DFT results

molybdenum (Mo) [Im-3m], Cu_Mo–S_Mo defect pair, supercell, N_sites = 108
functional: PBEsol on rescaled r2SCAN geometries
remark: not checked against measurements; only an order of magnitude, with no vibrational entropy
common logarithm of the equilibrium pair formation constant at 100 °C (pairs over the product of unbound solutes, each normalised per host atom, at infinite dilution): 3.8
common logarithm of the equilibrium pair formation constant at 400 °C (pairs over the product of unbound solutes, each normalised per host atom, at infinite dilution): 2.1

Ru [P63/mmc], Ti-F pair (Ti on Ru's site and F off-centre on a vacant Ru site), 96-site supercell
functional: RPBE on rescaled r2SCAN geometries
remark: not checked against measurements; may include binding to the vacancy beside F; the interaction reaches far, so further shells and periodic images may matter; only an order of magnitude, with no vibrational entropy
common logarithm of the equilibrium pair formation constant at 100 °C (pairs over the product of unbound solutes, each normalised per host atom, at infinite dilution): 12.7
common logarithm of the equilibrium pair formation constant at 400 °C (pairs over the product of unbound solutes, each normalised per host atom, at infinite dilution): 7.3